| Compound | Space group | Case | experimental value | Functional | Remark | Result |
|---|---|---|---|---|---|---|
| marcasite-type ruthenium dinitride(101) | - | - | - | r2SCAN meta-GGA | - | H adsorption energy (r2SCAN) -0.17 eV; S adsorption energy (r2SCAN) 0.12 eV; r2SCAN adsorption energy of H relative to that of S -0.28 eV |
| SiSe | P21/c | - | - | r²SCAN+rVV10 | - | K0 28 GPa |
| β-B2O3 | Cmc21 | - | density 3.11 g/cm³ (B2O3-II) | HSE06 hybrid DFT | - | computed Eg^dir 10.89 eV; D_calc 3.11 g/cm^3 |
| PdPt2Ag12Au21 | Pmmm | - | - | r2SCAN meta-GGA | - | D_calc 15.92 g/cm^3; formation energy with respect to competing phases 6 meV atom⁻¹; E_coh 3.45 eV atom⁻¹; total density of states (TDOS) at EF 0.24 per eV per atom |
| LiMg2Te2I | Cmc2_1 | - | - | r²SCAN+rVV10 | - | magnetization M 0.0 μB per atom |
| Li9Hf27N32 | R-3m | - | - | r2SCAN meta-GGA | - | cell volume per atom 11 Å3/atom |
| LaInSe2 | R-3m | - | - | r2SCAN meta-GGA | - | formation energy from the elements -1.6 eV atom⁻¹ |
| CsAgUTeS2 | Cmcm | - | - | r2SCAN meta-GGA | - | D_calc 5.68 g/cm^3; formation energy with respect to competing phases 38 meV atom⁻¹; E_coh 4.14 eV atom⁻¹ |
| LiNi2Si2(101) | I4/mmm | no spin | - | DFT (PBEsol) | - | workfunction 4.0 eV |
| La2Ce3N6 | C2/m | - | - | r2SCAN meta-GGA | - | D_calc 6.38 g/cm^3; formation energy with respect to competing phases 75 meV atom⁻¹; E_coh 5.89 eV atom⁻¹ |
| K2Pt2V2OS7 | Pmn21 | - | - | r²SCAN+rVV10 | - | formation energy from the elements -1.1 eV atom⁻¹ |
| NbVO5 | Pnma | - | - | G0W0@r²SCAN | - | computed G₀W₀ quasiparticle band gap 4.06 eV |
| Ni3Sn | Pmmn | - | - | r2SCAN meta-GGA | - | D_calc 9.76 g/cm^3; formation energy with respect to competing phases 14 meV atom⁻¹; E_coh 4.43 eV atom⁻¹; total density of states (TDOS) at EF 0.57 per eV per atom |
| In3Sn2Te6 | R-3m | - | - | r²SCAN+rVV10 | - | magnetization M 0.0 μB per atom |
| Sc3Zr7W2N12 | C2/m | compare: mixture | - | BEEF-vdW against the same mixture relaxed again | - | formation energy from competing phases (BEEF-vdW) 64 meV atom⁻¹ |
| OsIrZnAl2 | I4mm | - | - | r2SCAN meta-GGA | - | formation energy from the elements -0.6 eV atom⁻¹ |
| SrRhGe3 | Cmmm | - | - | r2SCAN meta-GGA | - | D_calc 6.41 g/cm^3; formation energy with respect to competing phases 88 meV atom⁻¹; E_coh 4.29 eV atom⁻¹; total density of states (TDOS) at EF 0.42 per eV per atom |
| AgMgAsS3 | P2_13 | - | - | r2SCAN meta-GGA | - | magnetization M 0.0 μB per atom |
| Mg6SbAsN2 | Pmma | face: (0 0 1), atoms: as cut | - | a search for surface states (r²SCAN+rVV10) | - | computed portion of the bandgap spanned by surface states 1.56 eV |
| LiGdGe28Te6Se24 | Pm | - | - | r2SCAN meta-GGA | - | D_calc 5.43 g/cm^3; formation energy with respect to competing phases 79 meV atom⁻¹; E_coh 3.38 eV atom⁻¹ |
| LiMg2GaTe4 | I-4 | - | - | derived from HSE06, and from the study of doping limits (r²SCAN+rVV10, against HSE06's band edges) | - | doping-limit window width 0.85 eV |
| RbHf7N8 | R-3m | - | - | r2SCAN meta-GGA | - | D_calc 11.89 g/cm^3; formation energy with respect to competing phases 28 meV atom⁻¹; E_coh 6.98 eV atom⁻¹ |
| L10 iron palladium | P4/mmm | - | - | r2SCAN meta-GGA | - | formation energy from the elements -0.1 eV atom⁻¹ |
| Zr3Ni3InSb2 | Imm2 | - | - | DFT-LDA | - | K0 145 GPa |
| LuSc22MoSe24S24 | P1 | - | - | r2SCAN meta-GGA | the magnetic order is undecided | largest atom-resolved magnetic moment 1.92 μ_B; saturation magnetisation μ_0M_s 0.02 T; ferromagnetic stabilization energy relative to the lowest competing magnetic order 0.0 meV per magnetic atom |
| MoCo3Ni8 | R-3m | - | - | r2SCAN meta-GGA | - | magnetization M 0.8 μB per atom |
| ScZrW2MoC5 | Pmn2_1 | - | - | r2SCAN meta-GGA | - | cell volume per atom 11 Å3/atom |
| Ca2GaAl3O8 | Pm | - | - | r²SCAN+U, at the ground state's structure | - | estimated EC − E_5d(Ce³⁺) 1.06 eV |
| CoMn2O6 | P-31m | - | - | r²SCAN+U+rVV10 | - | barrier height for layer gliding 1.91 meV/Å²; sliding barrier ΔE_slide (larger value if there are two inequivalent gaps) 1.91 meV/Å² |
| BiAlTe2 | P-3m1 | - | - | r²SCAN+rVV10 | - | formation energy from the elements -0.2 eV atom⁻¹ |
| SrGa2O4 | I-4 | - | SrGa2O4 (phase not stated): optical gap 4.7 eV (optical absorption) | r2SCAN meta-GGA | - | computed band gap 3.8 eV |
| ThNbB4 | Cmmm | - | - | r2SCAN meta-GGA | - | formation energy from the elements -0.7 eV atom⁻¹ |